crystal & system & functional & remark & C_Q (e²qQ/h) of ¹⁷O [MHz] \\
\hline
a-In–Ga–Zn–O with cation ratio In:Ga:Zn = 1:3:6 & O atom (bonded to 2 Ga and 2 Zn at 1.87 to 2.05 Å), defect-free, quenched sample 7 & r²SCAN with semicore states & such values missed their lab check; a learned potential made the glass; the sign means little, as η is near 1 & 3.46 \\
amorphous In-Ga-Zn oxide (In:Ga:Zn = 2:3:1) & O atom (bonded to 1 In and 2 Ga at 1.88 to 2.15 Å), defect-free, quenched sample 8 & LAK on r²SCAN geometries & such values missed their lab check; a learned potential made the glass & 5.09 \\